Computed values

According to PBEsol, AgCuO (space group No. 63) (remark: doubtful) has a c-axis length of 5.797 angstrom.
According to SevenNet-0 (machine-learned potential), a 2D form of TiSSe (in the SnSSe lattice) has a wavenumber of the lowest-lying optical phonon at the Brillouin zone centre (negative if imaginary) of 52.78 cm^-1.
According to SevenNet-0 (machine-learned potential), ordered Ta0.5Nb0.5O2 (space group No. 47) (ε = +2.4% along [010], all other strain components zero) has an E_strain of 9.710 meV/atom and a uniaxial tensile stress (negative in compression) of 10.53 GPa.
At the rigid-ion Morse (force field) level, Al2GeSiO7 (space group Cm) (-2.25% biaxial strain in the (001) plane) shows an E_strain of 12.29 meV/atom and an average of the two in-plane principal stresses (tension taken as positive) of -8.807 GPa.
According to MACE-MPA-0+D3(BJ) (machine-learned potential), 1T-SnSe2 (space group No. 164) (+0.5% uniaxial strain parallel to [1-100]) (remark: without LO-TO splitting) has a highest phonon wavenumber at q = 0 (without LO–TO splitting) of 212 cm^-1.
At the LDA level, CdS (space group No. 186) (in the CdSe lattice) shows a reciprocal of the direction-averaged inverse hole effective mass of 0.248 m0. In the lab, unstrained CdS (P63mc) shows a hole mass of 0.8 m_e (300 K).
At the BLYP level, Pb3SnTi2O9 (space group No. 8) (-1% uniaxial strain parallel to [010]) (remark: doubtful: the cell may not be fully relaxed) shows a reciprocal of the direction-averaged inverse hole effective mass of 0.609 m0.
According to PBE, La2Y2N3F3 (space group No. 6) (+1.6% uniaxial strain parallel to [001]) has an a-axis lattice constant of 6.440 angstrom, a cell length b of 3.719 angstrom, a c-axis length of 7.259 angstrom, a mass density of 5.308 g cm⁻³, an average nearest-neighbor distance ⟨dNN⟩ of 2.336 angstrom and a minimum first-shell coordination distance d_min of F of 2.303 angstrom.